* amorphous ZnSnO3, reaction Sn-O + H2O → Sn-OH + H-O of one molecule with one Sn-O bond, at one 2.15 Å bond picked for a low transition state, with the attacked Sn bonded to 6 O, and the leaving O to 2 Sn and 1 Zn at angles of 102° and 103° to the bond, with the molecule beside it, before it reacts: r2SCAN+rVV10 (remark: a learned potential made the glass; other bonds change too) Sn···O separation of the attacked centre and the leaving atom 2.10 Å, d(Sn–O) between the attacked atom and the O from the molecule 2.06 Å, distance between the attacking molecule's oxygen and the transferring hydrogen 1.03 Å, interatomic distance between the departing O and the migrating H 2.31 Å